| compound | symmetry | system | functional | remark | result |
|---|---|---|---|---|---|
| AlBe4PSe4 | Cmc2_1, #36 | (100)-oriented surface | DFT-r2SCAN | - | surface formation energy 0.4 J/m2 |
| GaAs | - | temperature: 300, bands: hse06, carriers: electrons, doping: 18 | strained cells' levels (r²SCAN, without spin-orbit coupling) | - | deformation potential Ξ of the conduction band 9.1 eV |
| SiS2 | P4_2/nmc, #137 | bands: hse06, direction: fastest, kelvin: 300, field: 100, length: 50 | ensemble Monte Carlo (on r²SCAN's valleys corrected by HSE06) | - | average electron velocity over the first 50 nm at 100 kV/cm 1.32 10⁷ cm/s; longitudinal electron mobility (∥ E, Monte Carlo) 280 cm2/V·s |
| Bi2O2Te | I4/mmm, #139 | (103)-oriented surface | DFT-r2SCAN | - | surface formation energy 0.4 J/m2 |
| GaCoTaLi | F-43m, #216 | carriers: electrons | full matrix elements in PBEsol, on HSE06's bands | - | full-matrix-element electron mobility 22 cm2/V·s |
| AlCoSi6 | R-3, #148 | - | DFT-HSE06 | - | theoretical direct gap Eg^dir 0.36 eV |
| Sn3As3P | I213 | - | DFT-HSE06 | - | theoretical Eg 1.2 eV |
| Ag3BiO3 | R3c | - | optB86b-vdW | - | ρ_calc 8.24 g/cc; energy relative to competing phases 80 meV atom⁻¹ |
| Mg2AsI6F | P-1, #2 | - | an independent-particle absorption spectrum (r²SCAN, shifted to HSE06's gap) | - | theoretical absorption onset offset E_onset − Eg 0.04 eV; birefringence Δn at 589 nm 0.205; optical constant n at 589 nm 2.37 |
| AlFe3LiSi3N8 | P-4, #81 | - | DFT-r2SCAN | the magnetic order is undecided | net spin moment 0.0 μB per atom |
| MoInBaKO6 | F-43m, #216 | - | DFT-r2SCAN | without LO-TO splitting | highest-frequency Γ mode without LO–TO splitting 831 1/cm |
| Cd2YBaLi3Sb4 | P3m1, #156 | - | DFT-HSE06 | - | theoretical direct gap Eg^dir 0.65 eV |